crystal; system; method; remark; C_Q(¹¹⁵In) [MHz]; EFG asymmetry parameter η
In₂O₃ in the amorphous state; "In atom (bonded to 7 O; 3.89 Å from the defect) at an O vacancy holding one H (charge -1; as H on metal; the missing O was bonded to 3 In; nearest metals In at 1.7 Å, In at 1.9 Å, In at 2.2 Å, In at 3.3 Å and In at 3.7 Å)"; r²SCAN; "such values missed their lab check, which had only other elements; a learned potential made the glass; the structure isn't a minimum in HSE06; it may ionize in a larger cell; metals trap two of the electrons, and in HSE06 such forms are almost never as stable as charge +1; the sign means little, as η is near 1"; 142; 0.96